Rb2Co3AcF12 in R-3 by r²SCAN+U -> orbital-resolved DOS at E_F for Co 3d (eV⁻¹ per Co atom) 1.49, orbital-resolved DOS at E_F for Ac 6d (eV⁻¹ per Ac atom) 0.003, orbital-resolved DOS at E_F for Ac 5f (eV⁻¹ per Ac atom) 0.002, orbital-resolved DOS at E_F for F 2p (eV⁻¹ per F atom) 0.064
CeS2Cl2 in C2/m by r²SCAN+rVV10 -> electric field gradient (EFG) V_zz at chlorine nuclei -3.48 ×10²¹ V/m², EFG asymmetry parameter η at the Cl site 0.92, absolute value of eQV_zz/h at the chlorine nucleus 6.88 MHz, position of the highest-frequency peak in the chlorine NQR spectrum 3.89 MHz